The reaction O-[C5H15N2Si]* + HfCl4 → O-HfCl3* + [C5H15N2Si]Cl at a full inhibitor layer of tris(dimethylamino)(methyl)silane (bound by SiMe(NMe2)3 + H* → SiC5H15N2* + C2H7N; 1.4 per nm²) on amorphous SiO2 with 4.1 OH per nm² (1.45 nm² cell) was studied in r²SCAN+rVV10 (remark: an unconfirmed saddle; one patch of a glass that a learned potential made; other bonds change too; the slab has a lower form), where its length of the reacting Si–Cl bond in the transition-state structure equals 2.33 Å, its length of the reacting Hf–O bond in the transition-state structure equals 2.34 Å, its length of the reacting Si–O bond in the transition-state structure equals 1.95 Å and its length of the reacting Hf–Cl bond in the transition-state structure equals 2.63 Å.